First-principles data

Calculations on a carbon–vacancy defect pair (C_i–V_Sc) in ScAl3 [#221] with r²SCAN + defect scattering theory (remark: not checked against measurements; probably only metastable against splitting into two defects) yield a specific residual resistivity (dilute limit) of 21.4 μΩ cm per at.%.
Calculations on a top Mg atom (originally bonded to 5 Cl) carrying 2 OH (the surface has 2 Cl fewer) on MgCl2(10-14) (1.56 nm² cell) with r²SCAN+rVV10 yield a net Bader charge on the Mg atom of 1.75 e, a total Bader charge of the ligands of -1.76 e, an outward relaxation of the Mg atom of -0.32 Å, a shortest Mg–surface bond length of 2.39 Å and a number of unbroken bonds between the Mg atom and the surface of 3.
Calculations on O dopant on the Si lattice site at the positive (interstitial) Frank partial in Si [#227] (Burgers vector 1/3⟨111⟩, line along ⟨110⟩, fault plane (111), core structure: 5/7 ring, with every atom fourfold, one defect per 15.4 Å of line) with r²SCAN (remark: this method missed its lab check) yield an E_b to the dislocation (E_b > 0 attractive), E_F − E_VBM = 0.16 eV of 2.14 eV and an E_b to the dislocation (E_b > 0 attractive), E_F − E_VBM = 0.42 eV of 2.14 eV.
Calculations on a Ga atom (bonded to 5 O at 1.79 to 2.13 Å) in Ga2O3 (amorphous) (sample 7, generated by quenching, no defect introduced) with r²SCAN with semicore states (remark: such values missed their lab check; a learned potential made the glass) yield a C_Q (e²qQ/h) of ⁷¹Ga of -35.7 MHz.
Calculations on titanium interfacial diffusion at the coincidence-lattice interface of Mo(110) against Si3N4(0001) in its β phase (near-coincidence 15:2 cell, rotated through 19.5°, Si3N4 layer under 3.6% and 1.5% in-plane strain) with r²SCAN (remark: this method missed its lab check; an idealized interface) yield an excess energy of Ti on a substitutional site over the most favorable Ti configuration there of 0.00 eV, an E(Ti_Mo + V_Mo pair) − E(most stable Ti state there) of 0.73 eV and a ΔE_int for Ti (interstitial or interstitialcy, relative to the most stable Ti state there) of 0.48 eV.
With PBEsol on HSE06 geometries, we obtain for tellurium at the oxygen position (Te_O) in baddeleyite-type HfO2 (charge state -1, total spin 1/2, O site with CN = 3 (avg. O–Hf 2.08 Å), point group ≈ C1) a combined contribution of all hafnium atoms to the net spin magnetisation of 0.66 electrons, a combined contribution of all oxygen atoms to the net spin magnetisation of 0.33 electrons and a combined contribution of all tellurium atoms to the net spin magnetisation of 0.01 electrons.
Calculations on an In atom (with a share of the trapped electrons; neighbours O at 2.17, 2.19, 2.29 and 2.32 Å; nearest metal Zn at 2.57 Å; 4.3 Å from the defect) at interstitial H (charge -1; as a hydroxyl; nearest metals Zn at 2.3 Å, Ga at 2.3 Å, In at 2.5 Å, Ga at 2.8 Å and Ga at 3.0 Å) in amorphous indium gallium zinc oxide with an atomic ratio of In:Ga:Zn = 1:4:1 with LAK ΔSCF on r²SCAN geometries (remark: not checked against measurements; a learned potential made the glass; metals trap two of the electrons, and in HSE06 such forms are almost never as stable as charge +1; without the cell's charged background, about 0.2 eV higher per unit of positive charge) yield a core-electron binding energy shift ΔCEBE of In 3d from the In mean in the defect-free film of -0.56 eV.
With r²SCAN molecular dynamics, we obtain for one impact of a neutral 50 eV Ar atom on unsupported monolayer h-BN (incident at 75° from the normal, on a line that passes 1.75 Å from N at the top and 1.78 Å from B at the top, slab at 0 K, depths below the host's highest atom, negative above it) (remark: one trajectory, not a mean) a nearest-neighbor distance d_NN of the projectile at 0.8 fs of 3.46 Å, a nearest-neighbor distance d_NN of the projectile at 5 fs of 3.42 Å, a nearest-neighbor distance d_NN of the projectile at 9.2 fs of 3.18 Å, a nearest-neighbor distance d_NN of the projectile at 13.4 fs of 2.96 Å, a nearest-neighbor distance d_NN of the projectile at 17.6 fs of 2.82 Å and a nearest-neighbor distance d_NN of the projectile at 21.8 fs of 2.74 Å.
With LAK on r²SCAN geometries, we obtain for AlAs (space group F-43m) doped with 6.8×10²⁰ cm⁻³ O occupying 3.12% of the As sublattice (neutral dopants in a periodic supercell, lattice constants fixed at the undoped r2SCAN values, 3m site symmetry, without SOC) (remark: not checked against measurements; other states lie between the host-like edges) a calculated ΔE_g on doping (host-like band edges) of 0.076 eV.
With r²SCAN + T-matrix, we obtain for the Zn vacancy in ZnSe (net charge -2 e) (remark: not checked against measurements; the defect's scattering is probably a little low; a charged defect's resonance can depend on the cell's size; a lower structure may have been missed; this charge state may not be the stable one) a lowest resonant phonon-scattering frequency, sharp or broad, from the scattering phase shifts of 3.0 THz.
With r²SCAN+rVV10, we obtain for the etch step (*O)3SiF + HF(g) → (*O)2SiF2 + *OH (HF breaking the Si-O back bond; biaxially strained by -2%) on hydroxylated α-cristobalite SiO2(101) (4.9 OH/nm², single silanols) (supercell cross-section 1.57 nm²) a zero-point energy term ΔZPE in the reaction barrier from the adsorbed state of -0.07 eV, a ZPE correction to E_TS (referenced to the separated reactants) of 0.01 eV, a change in zero-point energy upon adsorption, before reaction of 0.08 eV and a vibrational zero-point correction to the product energy with respect to the infinitely separated reactants of 0.10 eV.
Calculations on a single Pt adatom on 1L-MoTe2 with transition-state theory on rev-vdW-DF2 with r²SCAN+rVV10's prefactor (remark: the same calculation in r2SCAN+rVV10 missed its lab check on barriers) yield a hopping rate per path in the easiest direction at 25 °C of 290 s⁻¹, a hopping rate per path in the easiest direction at 100 °C of 32000 s⁻¹, a hopping rate per path in the easiest direction at 250 °C of 6.7e+06 s⁻¹ and a hopping rate per path in the easiest direction at 400 °C of 1.3e+08 s⁻¹.
Calculations on an ordered monolayer of the thiol C8H18S (R-SH → RS* + ½ H2, R = octyl) on pristine ZrN(100) (3.82 molecules per square nanometre, with 2 in the computational cell) with optB88-vdW on rev-vdW-DF2 geometries (remark: this kind of calculation missed its lab check; such changes were mostly too negative; noisy by about 0.05 eV) yield a work function change upon coating of 0.99 eV.
Calculations on interstitial O near the interface of amorphous ZrO2 on amorphous Al2O3 (5.1 Å into the amorphous Al2O3 from interface 2, bonded to 2 O at charge +2, bonded to 3 Al at charge -2) with r²SCAN (remark: one site in one model; a metastable level in HSE06; the defect moves or rebonds away from this site; the same calculation in HSE06 missed its lab check) yield a thermodynamic transition level ε(0/-1) relative to the valence band maximum of amorphous ZrO2 of 1.29 eV.
With RPBE on r²SCAN geometries, we obtain for Ta-site Rh in amorphous Ta39Al14N47 (mean across local environments, one per site) (remark: not checked against measurements; a learned potential made the glass; only 1 site gave a value; sites were chosen for an easy hop of the host's atom) a vacancy binding energy, E_b, with a neighbouring Ta vacancy (positive if attractive) of -0.39 eV and a ΔE_a vs Ta self-diffusion, vacancy hop (barrier difference − binding) of 0.11 eV.
With ωB97X-D3(BJ), we obtain for gaseous TiCl4(thf)⁺ (doublet, cation of: tetrachloro(tetrahydrofuran)titanium) a max. bond angle Cl-Ti-O of 152 deg.
With r²SCAN, we obtain for one additional Co atom in normal-density a-SiO2 (bond-switching model) (charge q = +1, E_F − E_VBM = E_g/2, mean of the per-cell minimum-energy sites) (remark: not checked against measurements; the glass is a bond-switching model) a solution energy with respect to elemental bulk Co of 2.50 eV and a solution energy referenced to the isolated Co atom of -2.12 eV.
With rev-vdW-DF2 on r²SCAN+rVV10 geometries, we obtain for the reaction Zn-O + H2 → Zn-H + H-O of one molecule with one Zn-O bond in amorphous InGaZnO4 (at one 2.05 Å bond picked as typical, with the attacked Zn bonded to 5 O, and the leaving O to 2 In and 2 Zn at angles of 94°, 101° and 118° to the bond) (remark: the same calculation in r2SCAN+rVV10 missed its lab check on reaction energies; a learned potential made the glass; other bonds change too; the search is unsure in glasses with a metal; reducing the cations instead may be far more favourable) an E(product) − E(empty glass) − E(free molecule) of 1.23 eV.
With HSE06 on r²SCAN geometries, we obtain for ZnS [F-43m] (in tension along [110], other stresses relaxed) (remark: the same calculation in r2SCAN missed its lab check) an ideal tensile strength (ITS) estimate at the critical strain from r2SCAN of 12.1 GPa.
With optB86b-vdW on r²SCAN geometries, we obtain for bismuth at the zirconium position (Bi_Zr) in ZrC [#225] (remark: not checked against measurements) a dissolution energy of Bi with elemental bulk Bi and Zr as reference states of 7.71 eV.
Calculations on an In atom (bonded to 6 O; 3.62 Å from the defect) at an O vacancy (charge +2; the missing O was bonded to 1 In and 2 Ga; nearest metals In at 2.4 Å, Ga at 2.5 Å, Ga at 2.6 Å, Ga at 2.8 Å and Ga at 3.2 Å) in amorphous In-Ga oxide (In:Ga = 1:2) with LAK on r²SCAN geometries (remark: such values missed their lab check, which had only other elements; a learned potential made the glass; includes a lasting rearrangement of the glass) yield a ¹¹⁵In quadrupolar coupling constant C_Q of 226 MHz.
With HSE, we obtain for a germanium–germanium defect pair (Ge_La–Ge_La) in hexagonal La2O3 [#164] (ground-state configuration in each charge state) (remark: its two charges lie on unlike sites or axes; it may have changed its form; not checked against measurements) a Fermi level above E_V at which the stable charge state changes between 0 and -2, with -2% biaxial strain in the (001) plane of 3.823 eV.
With rev-vdW-DF2, we obtain for an ordered monolayer of the carboxylic acid C13H26O2 (R-COOH → RCOO* + H*, R = dodecyl, H* on a surface anion) on bare m-ZrO2(001) surface (2.48 molecules per square nanometre, with 2 in the computational cell) (remark: this kind of calculation missed its lab check; includes a rearrangement of the surface) a SAM thickness (uncoated surface's top atom to molecules' top atom, H atoms excluded) of 8.4 Å.
With RPBE//r²SCAN+rVV10, we obtain for the etch step *Ga + *AsH2 + HBr(g) → *Ga-Br + AsH3(g) (HBr turning AsH2 into AsH3; once the site has reacted with 2 HBr) on pristine GaAs(110) (supercell cross-section 1.35 nm²) (remark: not checked against measurements; a better way to the gas may need less; the barrier may be largely the molecule's release from another site) an overall energy barrier (largest increase from any state to a subsequent one, including desorption) of 0.32 eV.
Calculations on atomic Mn on a single SnS2 sheet (1T polytype, isolated adatom) with GGA-PBEsol (remark: the same calculation in r2SCAN+rVV10 missed its lab check on metal adatoms; a closer site of lower spin may have been missed) yield an energy change on adsorbing an isolated atom on the surface (negative if bound) of -3.920 eV.
Calculations on vacancy-mediated migration of silver in TaTiN2 [#141] (ordered alloy, substitutional on the N site, paired with a N vacancy) with HSE06 on r²SCAN geometries (remark: not checked against measurements; a hybrid on so coarse a k-mesh is unreliable in a metal; activation energies built on it missed their lab check) yield a diffusion barrier along [010] of 2.49 eV.
With transition-state theory on PBEsol with r²SCAN+rVV10's prefactor, we obtain for one adsorbed Mn atom on an Os(0001) substrate (remark: the same calculation in r2SCAN+rVV10 missed its lab check on barriers) a hopping rate per path in the easiest direction at 25 °C of 1e+08 s⁻¹, a hopping rate per path in the easiest direction at 100 °C of 7.8e+08 s⁻¹, a hopping rate per path in the easiest direction at 250 °C of 7.9e+09 s⁻¹ and a hopping rate per path in the easiest direction at 400 °C of 2.9e+10 s⁻¹.
Calculations on hydrogen at the Σ5 (310)[001] symmetric tilt grain boundary in fcc aluminum (Al substitutional site, 0.3 Å off the boundary plane, 1 solute/1.01 nm²) with r²SCAN (remark: this method missed its lab check; the solute relaxes over 1 Å off that site) yield a ΔE_seg from a bulk Al interstitial site (negative = attractive) of -0.01 eV.
With BEEF-vdW on rev-vdW-DF2 geometries, we obtain for an ordered monolayer of the alcohol C10H5F17O (R-OH → RO* + H*, R = 1H,1H,2H,2H-perfluorodecyl, H* on a surface anion) on bare tetragonal SrTiO3(001), SrO-ended (remark: this kind of calculation missed its lab check) a packing density with the lowest energy per molecule among 1.65, 2.2 and 3.3 of 1.65 molecules/nm².
With harmonic transition-state theory on r²SCAN+rVV10//rev-vdW-DF2, we obtain for MoN(PF3)3* → MoN(PF3)2* + PF3* on the Mo/N-terminated β-Mo2N(001) surface (remark: the same calculation in rev-vdW-DF2 missed its lab check on barriers; the program warned about an electronic state) a log10 of the forward rate coefficient in s⁻¹ at 200 °C of 4.8, a log10 of the forward rate coefficient in s⁻¹ at 300 °C of 6.4 and a log10 of the forward rate coefficient in s⁻¹ at 400 °C of 7.5.
Calculations on the gas-phase dissociative electron attachment e⁻ + Pt(MeCp)HMe2 → Pt(MeCp)Me2⁻ + H with PBE0-D3(BJ)//ωB97X-D3(BJ) (remark: not checked against measurements) yield a thermochemical threshold at 0 K of 1.27 eV.
With HSE06 on r²SCAN geometries, we obtain for a Zn atom (with a share of the trapped electrons; neighbours O at 1.99, 2.00 and 2.19 Å; nearest metal Ga at 2.44 Å; 1.75 Å from the defect) at an O vacancy (charge 0; the missing O was bonded to 1 Ga and 3 Zn; nearest metals Ga at 1.6 Å, Zn at 1.7 Å, Zn at 2.6 Å, Zn at 2.8 Å and Ga at 3.2 Å) in amorphous Ga-Zn mixed oxide with a molar Ga-to-Zn ratio of 1:5 (remark: such values missed their lab check; a learned potential made the glass) a ⁶⁷Zn quadrupolar coupling constant C_Q of 26.5 MHz and an asymmetry parameter of the nuclear quadrupole interaction of 0.86.